Simulation summary

the Mg-Be compound Mg2Be17 in #166 was studied in r²SCAN+rVV10, where its density equals 1.89 g/cm³, its energy above competing phases equals 57 meV/atom, its cohesive energy equals 3.61 eV/atom and its states at Fermi level equals 0.23 per eV per atom.

gallium bismuth phosphide (Ga2BiP) in #122 was studied in r²SCAN+rVV10, where its density equals 6.30 g/cm³, its energy above competing phases equals 57 meV/atom and its cohesive energy equals 3.24 eV/atom.

Experimentally, RhO2 (P42/mnm) has a density of 7.2 g/cm³ (tetragonal, 298 K). Within r²SCAN, RhO2 in P42/mnm is found to have a density of 7.18 g/cm³, an energy above competing phases of -206 meV/atom, a cohesive energy of 4.66 eV/atom and a states at Fermi level of 0.44 per eV per atom.

Sb4Te3Se3 in Pmc21 was studied in r²SCAN+rVV10, where its density equals 5.83 g/cm³, its energy above competing phases equals 32 meV/atom and its cohesive energy equals 2.87 eV/atom.

Within HSE06, palladium silver sulfide (Pd6Ag2S) in #65 is found to have a density of 10.43 g/cm³ and an energy above competing phases of 104 meV/atom.

Within r²SCAN, yttrium gallium selenide (Y4GaSe3) in #221 is found to have a density of 5.64 g/cm³, an energy above competing phases of 4 meV/atom and a states at Fermi level of 0.27 per eV per atom.

Within r²SCAN, Ca4GeN4 in P21/c is found to have a density of 3.47 g/cm³, an energy above competing phases of -31 meV/atom and a cohesive energy of 4.48 eV/atom.

Within r²SCAN, Y2Ni16Zn in R3m is found to have a density of 8.36 g/cm³, an energy above competing phases of 17 meV/atom, a cohesive energy of 4.62 eV/atom and a states at Fermi level of 1.08 per eV per atom.

neodymium iridium silicide (Nd3IrSi2) in #62 was studied in r²SCAN, where its density equals 7.62 g/cm³, its energy above competing phases equals 19 meV/atom and its states at Fermi level equals 0.60 per eV per atom.

chromium niobium oxide (Cr2NbO6) in #136 was studied in r²SCAN+U, where its density equals 5.21 g/cm³, its energy above competing phases equals 23 meV/atom and its states at Fermi level equals 0.21 per eV per atom.

Within r²SCAN, TiTa3C4 in Pm-3m is found to have a density of 12.17 g/cm³, a cohesive energy of 8.19 eV/atom and a states at Fermi level of 0.286 per eV per atom.

Within r²SCAN, erbium platinum arsenide (ErPtAs) in #194 is found to have a density of 12.35 g/cm³, an energy above competing phases of 14 meV/atom and a states at Fermi level of 0.21 per eV per atom.

Within vdW-DF3-opt2, the Ba-Cu compound Ba4Cu in #64 is found to have a density of 4.03 g/cm³, an energy above competing phases of 42 meV/atom and a states at Fermi level of 1.31 per eV per atom.

yttrium scandium oxide (Y3ScO6) in #206 was studied in r²SCAN, where its density equals 4.79 g/cm³, its energy above competing phases equals 29 meV/atom and its cohesive energy equals 7.19 eV/atom.

In24V7PO56 in Fmm2 was studied in r²SCAN, where its density equals 6.44 g/cm³, its energy above competing phases equals 72 meV/atom and its cohesive energy equals 4.88 eV/atom.

Within r²SCAN, niobium nickel germanide (NbNi47Ge16) in #139 is found to have a density of 9.32 g/cm³, an energy above competing phases of 24 meV/atom, a cohesive energy of 4.72 eV/atom and a states at Fermi level of 0.46 per eV per atom.